crystal; space group; system; method; remark; surface energy [J/m²]
NbRhPt3; Cmcm; (001) surface, 7.7 Å film; PBEsol; -; 2.64
(010) Ta11W surface; Cmmm; 6.9 Å film; PET-OMat-S (machine-learned potential); -; 2.27
(100) RhPt8Pd2 surface; C2/m; 20.3 Å film; LDA; doubtful: it includes the strain energy of another functional's geometry; 2.37
(100) Pt4Ni5 surface; I4/mmm; 3.9 Å film; r2SCAN; -; 2.25